DFT-r2SCAN predicts that a pair made of a substitutional La impurity at the Hf site and a substitutional S impurity at the O site in monoclinic hafnium oxide in P2$_1$/c, #14 (+1 charge state, on the oxygen site with 3 hafnium neighbors between 2.04 and 2.14 Å) (remark: such values missed their lab check, which had only other elements; the frozen core may make Hf's shifts 10 to 20% too large) has a Hf 4f binding energy shift from the defect-free crystal in the initial-state approximation, for one atom 2.6 Å from the defect centre (lower value of 2 site types at this distance) of 0.21 eV, an initial-state ΔE$_B$(Hf 4f) w.r.t. perfect crystal (one atom at r = 2.6 Å from defect center, higher-valued of 2 site types at this r) of 0.38 eV, an initial-state ΔBE(Hf 4f) vs. defect-free crystal (single atom at r = 3.9 Å from defect center) of 0.37 eV and an initial-state ΔBE(Hf 4f) vs. defect-free crystal (single atom at r = 4.3 Å from defect center) of 0.39 eV.